Simulation summary

With DFT-HSE06, we obtain for a (11-20)-oriented surface of PdPtGe (P3m1) (4.1 Å thick film) a computed electronic band gap of 0.00 eV.